Crystal & System & Functional & Remark & Adsorption-induced change in the spin magnetic moment of the ferromagnetic slab [μB per molecule] \\
\hline
pristine (111) facet of Ni & ordered monolayer of the alkyne C12H5F17 (R-C≡CH → RCC* + ½ H2, R = 1H,1H,2H,2H-perfluorodecyl), 3.21 molecules per nm², 1 per cell & BEEF-vdW on rev-vdW-DF2 geometries & not checked against measurements; uncertain by about 0.2 μB & -1.2 \\
pristine (0001) facet of Co & ordered monolayer of the sulfonic acid C10H5F17O3S (R-SO3H → RSO3* + ½ H2, R = 1H,1H,2H,2H-perfluorodecyl), 3.81 molecules per nm², 2 per cell & BEEF-vdW on rev-vdW-DF2 geometries & not checked against measurements; uncertain by about 0.2 μB & -0.1 \\